Calculations on NiSi (Pmmn) (+2.4% uniaxial strain along [010]) with DFT (PBEsol) yield a density of states within about 0.2 eV of the Fermi level of 0.269 states/eV per atom, a mean Fermi velocity of 5.704 10⁵ m/s, an energy relative to the unstrained cell of 0.673 meV/atom and a uniaxial stress, positive in tension of 1.032 GPa.
Calculations on Hf2N (P42/mnm, tetragonal) (at 16 GPa) with SCAN yield a density of states within about 0.2 eV of the Fermi level of 0.394 states/eV per atom.
Calculations on NiPtGeSi (P21, monoclinic) (-0.75% uniaxial strain along [100]) with SCAN yield a density of states within about 0.2 eV of the Fermi level of 0.409 states/eV per atom.
Calculations on Bi3Sb2Te5 (R-3m, rhombohedral) with DFT (PBEsol) yield a density of states within about 0.2 eV of the Fermi level of 0.559 states/eV per atom.